Calculated properties

| crystal | space group | theory | result |
|---|---|---|---|
| Mn7O24P6 | P-1, No. 2 | r2SCAN+U | C24 -29.5 GPa; C25 -7.1 GPa; C26 12.8 GPa; C34 -33.3 GPa; C35 10.1 GPa; C36 -5.4 GPa |
| BiCsO6U | Imma, No. 74 | DFT-r2SCAN | cell volume per atom 19 Å³/atom |